With LAK, we obtain for hexagonal WO3 [P6/mmm] (remark: doubtful: it includes the strain energy of another functional's geometry) an energy relative to the P21/c structure of 49.81 meV/atom.
Calculations on molybdite (MoO3) with rVV10 yield an energy relative to the P21/c structure of 25.77 meV/atom.
With DFT (PBE), we obtain for rutile-type ZrO2 [P42/mnm] an energy relative to the P21/c structure of 44.41 meV/atom.
Calculations on t-HfO2 with PW91 yield an energy relative to the P21/c structure of 53.89 meV/atom.
Calculations on ZrS2 [P42/nmc] with PBE+D3(BJ) yield an energy relative to the P21/c structure of 166.9 meV/atom.
Calculations on NaSb [P63/mmc] with AM05 (remark: doubtful: it includes the strain energy of another functional's geometry) yield an energy relative to the P21/c structure of 681.8 meV/atom.
With DFT-LDA, we obtain for FeTaO4 [P2/c] (remark: doubtful: it includes the strain energy of another functional's geometry) an energy relative to the P21/c structure of -41.84 meV/atom.
Calculations on AgF2 [Fm-3m] with PET-MAD-S 1.6 (machine-learned potential) (remark: doubtful: it includes the strain energy of another functional's geometry) yield an energy relative to the P21/c structure of 126.4 meV/atom.
With rSCAN, we obtain for NbNO [C2/m] (remark: doubtful: it includes the strain energy of another functional's geometry) an energy relative to the P21/c structure of 56.15 meV/atom.
With PET-OMAD-S+D3(BJ) (machine-learned potential), we obtain for SbNbO4 [P21/c] (started as P-1) an energy relative to the P21/c structure of 0.00 meV/atom.
With LAK, we obtain for fluorite TiO2 [Fm-3m] (remark: doubtful: it includes the strain energy of another functional's geometry) an energy relative to the P21/c structure of 228.4 meV/atom.
Calculations on ZrSe2 [P42/nmc] with PET-OMat-S (machine-learned potential) (remark: doubtful: it includes the strain energy of another functional's geometry) yield an energy relative to the P21/c structure of 162.1 meV/atom.